Task: estimate the harmonic transition-state theory on r²SCAN+rVV10//rev-vdW-DF2 result for Mo(CH2CHCHCH2)* → Mo(CH2CHCHCH)* + H* on Mo(110) (remark: the same calculation in rev-vdW-DF2 missed its lab check on barriers).
Answer: log10(kf/s⁻¹) at 200 °C 6.2, log10(kf/s⁻¹) at 300 °C 7.4, log10(kf/s⁻¹) at 400 °C 8.3 and 300 °C reverse rate constant per site at unit coverages, log10(k/s⁻¹) 2.9

Q: What does harmonic transition-state theory on rev-vdW-DF2 give for the reaction Ru(PhEt)(chd)* → Ru(chd)* + PhEt* on Ru(0001) precovered with 1.3 PhEt per nm² (1.59 nm² cell, PhEt: ethylbenzene, chd: 1,3-cyclohexadiene) (remark: this method missed its lab check on clean surfaces' barriers; the saddle is mainly another motion than the bond's breaking; may be too fast, as any rise to the separated fragments isn't counted)?
A: The log10(kf/s⁻¹) at 200 °C is 2.6, the log10(kf/s⁻¹) at 300 °C is 4.5 and the log10(kf/s⁻¹) at 400 °C is 5.8.

Q: What does harmonic transition-state theory on r²SCAN+rVV10//rev-vdW-DF2 give for the reaction CNH* → CN* + H* on Cu(111) (remark: the same calculation in rev-vdW-DF2 missed its lab check on barriers)?
A: The log10(kf/s⁻¹) at 200 °C is 5.0, the log10(kf/s⁻¹) at 300 °C is 6.4, the log10(kf/s⁻¹) at 400 °C is 7.3 and the 300 °C reverse rate constant per site at unit coverages, log10(k/s⁻¹) is 2.7.

Q: What does harmonic transition-state theory on r²SCAN+rVV10//rev-vdW-DF2 give for the reaction AlH3(N(CH3)3)* → AlH3* + N(CH3)3* on Al-terminated RuAl(100) precovered with 1.9 tmm per nm² (1.07 nm² cell, tmm: trimethylenemethane) (remark: the same calculation in rev-vdW-DF2 missed its lab check on clean surfaces' barriers; no saddle was found on the path; may be too fast, as any rise to the separated fragments isn't counted)?
A: The log10(kf/s⁻¹) at 200 °C is 3.9, the log10(kf/s⁻¹) at 300 °C is 5.9, the log10(kf/s⁻¹) at 400 °C is 7.3 and the base-10 logarithm of the reaction probability per incident gas molecule at 300 °C, if not blocked by the layer is 0.0.

Task: estimate the harmonic transition-state theory on RPBE//rev-vdW-DF2 result for the reaction cyclo[CH2CH2CH2CH2CH]* → cyclo[CH2CH2CH2CHCH]* + H* on Si-terminated tetragonal MoSi2(112) (remark: the barrier may be too low, as DFT didn't follow the whole path).
Answer: log10(kf/s⁻¹) at 200 °C -4.8, log10(kf/s⁻¹) at 300 °C -1.7, log10(kf/s⁻¹) at 400 °C 0.5 and 300 °C reverse rate constant per site at unit coverages, log10(k/s⁻¹) 1.3

Q: What does harmonic transition-state theory on RPBE//rev-vdW-DF2 give for the reaction chain-C6* → CCCCC* + C* on Si-terminated C54-TiSi2(111) (chain-C6: a chain of bare carbon atoms) (remark: the surface itself rearranges)?
A: The log10(kf/s⁻¹) at 200 °C is -1.1, the log10(kf/s⁻¹) at 300 °C is 1.5, the log10(kf/s⁻¹) at 400 °C is 3.3 and the 300 °C reverse rate constant per site at unit coverages, log10(k/s⁻¹) is -0.9.

Task: estimate the harmonic transition-state theory on r²SCAN+rVV10//rev-vdW-DF2 result for the reaction CH2CH* → CH2C* + H* on Mo/N-terminated β-Mo2N(001) (remark: the same calculation in rev-vdW-DF2 missed its lab check on barriers).
Answer: log10(kf/s⁻¹) at 200 °C 12.3, log10(kf/s⁻¹) at 300 °C 12.4, log10(kf/s⁻¹) at 400 °C 12.4 and 300 °C reverse rate constant per site at unit coverages, log10(k/s⁻¹) 6.9

Task: estimate the harmonic transition-state theory on rev-vdW-DF2 result for the surface reaction Sc(C2H4)Cl2_ads → ScCl2_ads + C2H4_ads at the Al/Sc-terminated (111) surface of Al3Sc (remark: this method missed its lab check on barriers).
Answer: log10(kf/s⁻¹) at 200 °C 9.5, log10(kf/s⁻¹) at 300 °C 10.4, log10(kf/s⁻¹) at 400 °C 11.0 and 300 °C reverse rate constant per site at unit coverages, log10(k/s⁻¹) 9.7

Task: estimate the harmonic transition-state theory on r²SCAN+rVV10//rev-vdW-DF2 result for the reaction SiF2CH3* → CH3* + SiF2* on Si-terminated NiSi2(111) (remark: the same calculation in rev-vdW-DF2 missed its lab check on barriers).
Answer: log10(kf/s⁻¹) at 200 °C -4.7, log10(kf/s⁻¹) at 300 °C -1.8, log10(kf/s⁻¹) at 400 °C 0.3 and 300 °C reverse rate constant per site at unit coverages, log10(k/s⁻¹) 0.8

Task: estimate the harmonic transition-state theory on r²SCAN+rVV10//rev-vdW-DF2 result for the reaction AlCpCl2* → AlCpCl* + Cl* on Al-terminated Al3Ta(110) (remark: the same calculation in rev-vdW-DF2 missed its lab check on barriers).
Answer: log10(kf/s⁻¹) at 200 °C 7.6, log10(kf/s⁻¹) at 300 °C 8.6, log10(kf/s⁻¹) at 400 °C 9.3, 300 °C reverse rate constant per site at unit coverages, log10(k/s⁻¹) 12.6 and log10 of the reactive sticking coefficient at 300 °C 0.0

Q: What does harmonic transition-state theory on RPBE//rev-vdW-DF2 give for the reaction Co(CH3C(O)CHC(CH2)O)(acac)2* → Co(acac)2* + CH3C(O)CHC(CH2)O* on Al/Co-terminated CoAl(110) (acac: acetylacetonate) (remark: close to its periodic image, so may depend on the cell's size; no saddle was found on the path)?
A: The log10(kf/s⁻¹) at 200 °C is 13.0, the log10(kf/s⁻¹) at 300 °C is 13.1, the log10(kf/s⁻¹) at 400 °C is 13.1 and the 300 °C reverse rate constant per site at unit coverages, log10(k/s⁻¹) is 3.8.

Task: estimate the harmonic transition-state theory on rev-vdW-DF2 result for the reaction Al(CH3)2F* → Al(CH3)F* + CH3* on Rh(111) (remark: this method missed its lab check on barriers).
Answer: log10(kf/s⁻¹) at 200 °C 12.2, log10(kf/s⁻¹) at 300 °C 12.2, log10(kf/s⁻¹) at 400 °C 12.2, 300 °C reverse rate constant per site at unit coverages, log10(k/s⁻¹) 10.3 and log10 of the reactive sticking coefficient at 300 °C 0.0

Q: What does harmonic transition-state theory on optB88-vdW//rev-vdW-DF2 give for dissociation of adsorbed Ir(CH2CHCHCH2) into Ir* and CH2CHCHCH2* on Ir(111) (remark: the same calculation in rev-vdW-DF2 missed its lab check on barriers)?
A: The log10(kf/s⁻¹) at 200 °C is 0.0, the log10(kf/s⁻¹) at 300 °C is 2.0, the log10(kf/s⁻¹) at 400 °C is 3.3 and the 300 °C reverse rate constant per site at unit coverages, log10(k/s⁻¹) is 7.2.

Task: estimate the harmonic transition-state theory on rev-vdW-DF2 result for the reaction Ni(acac)2* + H* → Ni(acac)* + Hacac* on Ni/Si-terminated NiSi(111) (Hacac: acetylacetone (enol), acac: acetylacetonate) (remark: this method missed its lab check on barriers; an adsorbed state has a lower form, perhaps behind a barrier; only an estimate, as no saddle converged).
Answer: log10 of the forward rate constant in s⁻¹ at 200 °C, per site at unit coverages 4.4, log10 of the forward rate constant in s⁻¹ at 300 °C, per site at unit coverages 5.7 and log10 of the forward rate constant in s⁻¹ at 400 °C, per site at unit coverages 6.7